Computed values

Crystal  Space group  Case  Method  Remark  Result
MgMnC2O6  R-3  -1% biaxial strain in the (10-10) plane  GGA-PBEsol  without LO-TO splitting  maximum zone-center phonon frequency (no LO-TO splitting) 1431 1/cm
YSc5WO12  P1  +1% biaxial strain in the (001) plane  DFT-LDA  -  computed energy gap 3.16 eV
Ir4Mg4AlB  C2/m  -  HSE  -  average volume per atom 15.6 Å^3/atom
Ca2RuIrGaSi  Pmm2  +2.25% shear strain between [010] and [100]  WC  -  electronic DOS in a window of about ±0.2 eV centered on the Fermi energy 0.304 states/eV per atom